First-principles data

crystal; system; theory; remark; result
SiO2; recoil event initiated on the silicon sublattice, α-quartz structure, bonded to 4 O, 180-atom cell at 0 K, kicked about 3° off [10-10], 50° from pointing at a bonded neighbour, on a line that passes 1.0 Å from the O atom 4.0 Å ahead; r2SCAN molecular dynamics; -; "farthest excursion of the struck atom (after a recoil of 32.6 eV) 3.22 Å; farthest excursion of the struck atom (after a recoil of 35.7 eV) 3.35 Å; farthest excursion of the struck atom (after a recoil of 42.8 eV) 3.58 Å; farthest excursion of the struck atom (after a recoil of 51.4 eV) 4.86 Å; farthest excursion of the struck atom (after a recoil of 56.3 eV) 5.13 Å; farthest excursion of the struck atom (after a recoil of 61.6 eV) 5.72 Å"
monoclinic ZrO2; interstitial Zr (Zr(i)), net spin 0 μB at charge 0 and 1 μB at charge -1, in a metastable form at charge 0; r²SCAN; "one vibration describes it poorly; such values missed their lab check"; "Huang Rhys factor (charge 0, from the geometry of charge -1) 32; effective phonon energy (charge 0, along the 0/-1 configuration coordinate) 14 meV; effective phonon energy (charge -1, along the 0/-1 configuration coordinate) 19 meV"